DFT results

## Y2Ga2AlN5 (space group I-4m2)
PBEsol results
harmonic mean of the directional hole effective masses: 2.685 m_e